| compound | space group | functional | minimum Cr–O interatomic distance [Å] | Cm–O nearest-neighbor distance [Å] |
|---|---|---|---|---|
| tetragonal CrCmO4 | No. 98 | r2SCAN+U | 1.70 | 2.38 |